Computed values

With PBE+D3(BJ), we obtain for monoclinic BiBr2CuI2 in P2/m, No. 10 (at p = 3 GPa) an average electron effective mass of 0.38 m₀.
Calculations on LiBiSe2 in P4mm with DFT (LDA) yield a mass density of 6.595 g/cm3, an average nearest-neighbor distance ⟨dNN⟩ of 2.666 Å, a cell length a of 4.059 Å, a unit cell dimension c of 5.714 Å and a mean Bi-site bond distance (CN = 4) of 2.830 Å.
Calculations on orthorhombic GdRhZn in Pnma, No. 62 with PBE+U yield a magnetization M of 2.38 μB/atom.
Calculations on monoclinic MoS4Sn in P2/m, No. 10 with rev-vdW-DF2 yield a V/N of 20.6 Å³ per atom.